At the r²SCAN level, AgK (space group R-3m, no. 166) shows a magnetic moment of 0.00 Bohr magnetons per atom.
According to GGA-PBEsol, HfIr2 (space group Cmmm) has a magnetic moment of 0.00 Bohr magnetons per atom.
According to r²SCAN+rVV10, the (210) surface of BiSc8S4 (space group I4/m) has a surface formation energy of 1.15 J m⁻².
According to HSE, SrCa26F54 (space group Fm-3m) has a calculated band-gap energy of 9.43 eV.